DFT results

Crystal; Case; Theory; Remark; E_ads of the unreacted molecule (negative = bound) [eV]; E(product) − E(separated reactants) [eV]
silanol-terminated SiO2(101) in the α-cristobalite structure, αOH = 4.9 OH/nm² (single silanols only); "reaction O-SiMe2(OMe)* + O3 → O-SiMe(OMe)(OOOMe)* (oxidant's insertion; following O-H* + SiMe2(OMe)2 → O-SiMe2(OMe)* + MeOH; the grafted Si is bonded to one O of the surface), A = 1.63 nm² per surface cell"; RPBE//r2SCAN+rVV10; not checked against measurements; 0.09; -2.11